{"compound": "hydroxylated monoclinic HfO2(-111) with 2.3×10¹⁴ cm⁻² terminal and 2.3×10¹⁴ cm⁻² bridging OH groups", "system": "reaction O-H* + O-Hf(OtBu)3* → (O)2Hf(OtBu)2* + tBuOH (later ligand exchange; following O-H* + Hf(OtBu)4 → O-Hf(OtBu)3* + tBuOH; the grafted Hf is bonded to two O of the surface), lateral cell area of 1.31 nm²", "method": "HSE06-D3(BJ)//r²SCAN+rVV10", "remark": "not checked against measurements; may be largely strain; other bonds change too", "reaction energy (to the separated products) [eV]": 2.19, "desorption energy of the gaseous product [eV]": 0.93}